First-principles data

Q: What does r2SCAN+rVV10 give for the band of the symmetric Hf-N stretch of N bonded to two C and Hf (mixed with the rock of CH3 bonded to N; one mode per cell) at the reacting site after the step Si-H* + Hf(NMe2)4 → Si-Hf(NMe2)3* + HNMe2 on Si0.5Ge0.5(100)-(2×1) with the single dangling bond of every dimer atom passivated by H (simulation cell of 1.2 nm²) (remark: one random arrangement of the alloy; the product may have lower forms)?
A: The average interatomic distance in the bonds that stretch is 2.010 Å, the interatomic force constant along the bond axis, from the Cartesian Hessian is 20.0 eV/Å² and the contribution of the assigned motion to the band is 45 %.

Q: What does HSE06-D3(BJ)//r2SCAN+rVV10 give for the reaction O-H* + CoCp2 → O-Co(C5H5)* + CpH (first ligand exchange) on hydroxylated α-Al2O3(0001), with 15.3 bridging OH per nm² (1.37 nm² cell) (remark: not checked against measurements)?
A: The ΔE_ads before reaction (negative if bound) is -0.84 eV and the reaction energy excluding product desorption (separated reactants to adsorbed products) is 1.03 eV.

Q: What does r2SCAN+rVV10 give for thiophene adsorbed on bare Ge(100), with buckled dimers (p(2×2)) (non-dissociative adsorption, θ = 0.78 nm⁻²) (remark: this method missed its lab check)?
A: The E_ad (negative values indicate attraction to the surface) is -1.14 eV.

Task: estimate the r2SCAN meta-GGA result for Y on Al's site next to a vacancy of Al in wurtzite AlN [P63mc] (net spin 1 μB at charge -2 and 0 μB at charge -3, in a metastable form at charge -3) (remark: such energies were too low in their lab check).
Answer: vertical luminescence energy for conduction-band electron capture, initial defect charge -2 1.63 eV, Franck-Condon photoionization energy for electron release from charge -3 3.31 eV, E_em for hole capture at q = -3 (vertical, if radiative) 1.60 eV and vertical photoionisation energy for hole release from charge state -2 3.27 eV

Task: estimate the optB88-vdW//rev-vdW-DF2 result for the reaction CH3CH(CH3)NCH(O)CHNCH(CH3)CH3* → iPr-dad* + O* on Ni(111) (iPr-dad: 1,4-diisopropyl-1,4-diazabutadiene) (remark: not checked against measurements).
Answer: reaction energy at infinite separation of the adsorbed species -0.95 eV

Task: estimate the r2SCAN with half a core hole result for an O atom (of a hydroxyl; neighbours Zn at 2.02 Å (which has 5 O), Zn at 2.08 Å (4 O), In at 2.39 Å (6 O); H at 0.979 Å; 0.98 Å from the defect) at interstitial H (charge +1; as a hydroxyl; nearest metals Zn at 2.4 Å, Zn at 2.5 Å, Zn at 2.5 Å, In at 2.7 Å and Ga at 2.9 Å) in glassy InGaZnO4 (1 eV broadening applied, energy calibrant: measured ZnO peak) (remark: such values missed their lab check; a learned potential made the glass).
Answer: E_onset (O K-edge, σ = 0.25 Mb) 533.64 eV, E_centroid (O K-edge XAS, 528–548 eV) 539.98 eV, location of the 1st of 2 maxima in the O K-edge absorption cross-section 535.4 eV and photon energy of O K-edge absorption peak 2 of 2 539.5 eV

Q: What does HSE06-D3(BJ)//r2SCAN+rVV10 with a ωB97M-V cluster correction give for the etch step (*Si)2(*SiBr)SiBr + HF(g) → (*Si)2(*SiBr)SiF + HBr(g) (HF replacing Br) on (2×1) Si(100) with one bromine atom chemisorbed on each atom of the surface dimers (in-plane cell area of 1.18 nm²) (remark: not checked against measurements)?
A: The energy of adsorption before reaction (negative = favourable) is -0.14 eV, the E(separated products) − E(separated reactants) is -0.06 eV, the final-state energy relative to the separated reactants (products still adsorbed) is -0.28 eV and the desorption energy of the gas-phase product is 0.23 eV.

Task: estimate the HSE06-D3(BJ)//r2SCAN+rVV10 result for a full inhibitor layer of hexanethiol (bound by HexSH + OH* → C6H13S* + H2O) on amorphous HfO2 surface with an OH density of 6.7 nm⁻² (1.19 nm² slab cell, inhibitor loading 4.2 molecules/nm²) (remark: r2SCAN+rVV10 missed its lab check on layers' densities and losses; one patch of a glass that a learned potential made; the full layer is unfavourable at 200 °C and 100 Pa).
Answer: average reaction energy per molecule -0.37 eV and ΔE for re-adding the most weakly bound molecule to the layer -0.14 eV

Task: estimate the transition-state theory on optB88-vdW//r2SCAN+rVV10 result for tetrakis(tert-butoxo)hafnium adsorbed on a full inhibitor layer of butanethiol (bound by BuSH → C4H9* + S* + ½ H2; 2.7 per nm²) on pristine W(110) (supercell area of 1.48 nm²) (remark: not checked against measurements; the inhibitors move aside, over an unknown barrier; with estimated vibrations).
Answer: molecular desorption activation energy from the local Arrhenius slope at 250 °C 1.18 eV, log10 of the molecular desorption rate constant in s⁻¹ at 150 °C 6.7, log10 of the molecular desorption rate constant in s⁻¹ at 250 °C 9.5 and log10 of the molecular desorption rate constant in s⁻¹ at 350 °C 11.3

Q: What does RPBE give for Cu (fcc) sigma-3 (111)[1-10] symmetric tilt grain boundary containing W (1 solute atom per 0.66 nm²) (remark: only its sign in r2SCAN was checked against measurements)?
A: The solute-induced change in the work of separation per solute atom in the Rice-Wang model, lowest-energy site on either fracture surface (negative = embrittling) is 0.06 eV.

Q: What does r2SCAN ΔSCF on HSE06 geometries give for an O atom (bonded to 1 Si at 1.58 Å and 1 In at 1.98 Å with an angle of 141°; 0.2 Å into the amorphous InGaZnO4 from the interface) in a stack of amorphous SiO2 on amorphous InGaZnO4 (model 2) (remark: atoms' shifts narrowly missed their lab check; one small model of the interface)?
A: The O 1s chemical shift from the average binding energy in the bulk-like region of the amorphous InGaZnO4 is 0.41 eV.

Q: What does HSE06+rVV10 on r2SCAN+rVV10 geometries give for isolated Ni atom on a suspended pristine 1H-WSe2 monolayer (remark: the same calculation in r2SCAN+rVV10 missed its lab check)?
A: The binding energy at the most stable site, relative to the free atom (positive = bound) is 1.78 eV and the penetration transition-state energy vs. free atom is -0.29 eV.

Q: What does HSE06 on r2SCAN+rVV10 geometries give for Pca2₁ Hf0.5Zr0.5O2 with 6.25% Ti on the cation sites ((001) film, equibiaxial strain -3%, one SQS realization (Hf15Zr15Ti2O64), lowest unconstrained path found for polarization switching in 32 f.u.) (remark: not checked against measurements; the path passes a structure below both polar states)?
A: The ferroelectric switching barrier is 29.6 meV per formula unit.

Task: estimate the PBEsol on r2SCAN geometries result for a single Co impurity atom in fluorosilicate glass (FSG) (SiOF) with 7% F (charge state 0, ground-state site in each structural model, averaged over models) (remark: not checked against measurements; the glass is a bond-switching model).
Answer: solution energy with respect to elemental bulk Co 4.49 eV and dissolution energy with respect to a free Co atom -1.33 eV

Q: What does r2SCAN+rVV10 give for Co_5 on TiN(111) whose next N layer is fully replaced by O (without surface reaction) (remark: this method missed its lab check; an idealized termination)?
A: The energy of the heaped or upright form less the flat-lying form is -0.38 eV.

Task: estimate the HSE06-D3//r2SCAN+rVV10 result for EtSH adsorbed on bare α-MoO3(010) (coverage 0.77 per nm², intact) (remark: not checked against measurements; the gap nearly closes, so it's sensitive to the cell and method).
Answer: E_ad (negative values indicate attraction to the surface) -0.24 eV

Q: What does r2SCAN+rVV10 on rescaled rev-vdW-DF2 geometries give for substitutional Hf at a lattice site 4.6 Å below the stepped Ir(211) surface (remark: the same calculation in rev-vdW-DF2 missed its lab check on pure metals)?
A: The reaction energy ΔE for host + Hf(s) → Hf-substituted host + Ir(s) is -2.45 eV.

Q: What does LC-ωPBE-D3(BJ)/SMD//B3LYP-D4 give for the aqueous-phase Si-H cleavage reaction between HF and the Si(GeH3)3-H cluster representing SiGe (1 M etchant, 3 more waters treated explicitly, associative channel) (remark: this method missed its lab check)?
A: The free energy of activation ΔG_act (25 °C, max. rise from reactants or any prior minimum) is 92.5 kJ mol⁻¹ and the log10 of the Eyring rate constant per bond (s⁻¹) at 25 °C and 1 M etchant is -3.4.

Task: estimate the LAK on r2SCAN geometries result for an O atom (bonded to 2 In and 2 Ga at 1.90 to 2.39 Å) in a-InGaZnO (In:Ga:Zn = 1:4:1) (quenched structure 1, no defects) (remark: such values missed their lab check; a learned potential made the glass; the sign means little, as η is near 1).
Answer: ¹⁷O quadrupolar coupling constant C_Q -2.29 MHz

Task: estimate the r2SCAN+rVV10//rev-vdW-DF2 result for the reaction SiBr3Cl* → SiBr2Cl* + Br* on Si-terminated TaSi2(10-12) (remark: not checked against measurements).
Answer: reaction energy at infinite separation of the adsorbed species -1.33 eV

Task: estimate the vdW-DF2 result for ZrCp(NMe2)3 adsorbed on bare Ru(0001) (non-dissociative adsorption, θ = 0.99 nm⁻²).
Answer: length of the shortest adsorbate-to-surface N-Ru bond 2.33 Å

Task: estimate the PBE0-D3(BJ)//ωB97X-D3(BJ) result for the gas-phase dissociative ionization e⁻ + HfCl4(PMe3) → HfCl4 + PMe3⁺ + 2 e⁻ (remark: not checked against measurements).
Answer: minimum energy thermochemically required for the reaction at 0 K 8.71 eV

Q: What does r2SCAN meta-GGA give for an atom of titanium in place of silicon at the coincidence boundary between Si-terminated (111) CoSi2 and Ta-terminated (0001) TaN of the WC structure type (most open Si site, solute density 1/0.86 nm⁻², coincidence cell 7:12, twist 10.9°, ε(TaN) = -2.2%, -2.2%) (remark: not checked against measurements; an idealized interface, with no sites tried inside the TaN)?
A: The segregation energy from substitutional solution in the CoSi2 bulk (negative when the solute is bound) is 1.31 eV.

Q: What does transition-state theory on rev-vdW-DF2//r2SCAN+rVV10 (no better than guessing on published processes) give for the initial uptake of bis(cyclopentadienyl)cobalt after the inhibitor butanethiol (100 Pa; a layer with a one-molecule gap in each cell wherever it stays) on bare Cu(111) versus amorphous SiO2 with 4.1 OH per nm² (precursor at 10 Pa) (remark: this method missed its lab check on sticking probabilities; first steps on ideal surfaces, not a film's selectivity; one patch of a glass that a learned potential made; the slab has a lower form; this approach missed its lab check on selectivity; uptake on Cu(111) is rough)?
A: The log10 of the Cu(111)/SiO2 uptake rate ratio at 150 °C is -14.9 and the log10 of the Cu(111)/SiO2 uptake rate ratio at 250 °C is -13.3.